DFT results

InGaZnO4 (amorphous, low density, 5.24 g/cm³), O atom (neighbours Ga at 1.85 Å (which has 4 O), Zn at 1.96 Å (3 O), Ga at 1.97 Å (5 O); 3.08 Å from the defect) at an O vacancy holding one H (charge 0; as H on metal; the missing O was bonded to 2 In and 2 Zn; nearest metals In at 2.0 Å, Zn at 2.2 Å, Zn at 2.2 Å, In at 2.2 Å and Ga at 2.7 Å) | r²SCAN (remark: a learned potential made the glass; it may ionize in a larger cell; this form is never the stable one in HSE06) | net s spin on the atom (in its PAW sphere) 0.008 electrons | net p spin on the atom (in its PAW sphere) 0.059 electrons
InP, vacancy on the In sublattice paired with O at the P position (VIn–OP), charge -1, spin 1/2, about Cs symmetry, nucleus: In with 4 P at 2.54 to 2.58 Å, 2.55 Å from the atom with the most spin, mean of 2 alike | PBEsol on HSE06 geometries (remark: the isotropic part lacks core polarization) | isotropic ¹¹⁵In hyperfine coupling a -66.9 MHz | axial ¹¹⁵In hyperfine coupling b (A∥ = a + 2b) 3.07 MHz